First-principles data

| Formula | Space group | System | Theory | Remark | Result |
|---|---|---|---|---|---|
| LaVNiP2(100) surface | No. 119 | 5.7 Å thick film | r²SCAN | - | DOS within ~0.2 eV of EF 0.500 states/eV per atom; degree of spin polarisation around EF 25.53 %; largest on-site spin moment 1.978 Bohr magnetons |
| CaMgIn | P4/nmm | - | mBEEF | doubtful | DOS within ~0.2 eV of EF 0.409 states/eV per atom |
| Ti4MnIr | - | thin (110)-oriented layer, thickness ≈ 8 Å, Co substituted for the outermost Ir | r²SCAN | - | DOS within ~0.2 eV of EF 0.817 states/eV per atom |
| ordered Nb2BSn0.5Ge0.5(11-20) surface | No. 187 | 8.2 Å thick film | BEEF-vdW | - | DOS within ~0.2 eV of EF 0.503 states/eV per atom |